HSE06+D3(BJ) gives Si substituting for As (site 3 of 3) in ScAs3S6 (P21/m) (1 in 12) (remark: doubtful: it includes the strain energy of another functional's geometry) a ΔE_sub of -0.16 eV.

revTPSS gives W2SO5 (P4mm) (remark: doubtful) a CBM effective mass of 0.27 m₀.

DFT-PBEsol predicts that the Co2Cu5(100) surface (C2/m) (8.2 Å film) has a calculated bandgap energy of 0.00 eV.

DFT-PBEsol gives the LiGaSi2O6(001) surface (C2/c) (5.0 Å film) an EA of 4.42 eV.